Simulation summary

Rh5GaP (No. 123) was studied in HSE06 hybrid DFT, where its formation energy from the elements equals -0.63 eV atom⁻¹.